Simulation summary

| compound | system | functional | result |
|---|---|---|---|
| tetragonal rutile tin dioxide | manganese-on-tin substitution, charge 0, spin 3/2, about D2h symmetry | PBEsol on HSE06 geometries | net spin on all the Mn atoms 2.77 electrons; net spin on all the O atoms 0.20 electrons; net spin on all the Sn atoms 0.03 electrons |
| monoclinic zirconium dioxide | manganese-on-zirconium substitution, charge -1, spin 2, about C1 symmetry | r²SCAN on HSE06 geometries | net spin on all the Mn atoms 3.79 electrons; net spin on all the O atoms 0.15 electrons; net spin on all the Zr atoms 0.05 electrons |
| sinoite (disilicon dinitride oxide) | manganese-on-silicon substitution, charge -1, spin 2, about C1 symmetry | DFT-HSE06 | net spin on all the Mn atoms 3.68 electrons; net spin on all the N atoms 0.15 electrons; net spin on all the O atoms 0.09 electrons; net spin on all the Si atoms 0.07 electrons |